CaN6 (Fddd) by PET-MAD-S 1.6 (machine-learned potential) -> mean atomic volume 13.2 Å^3/atom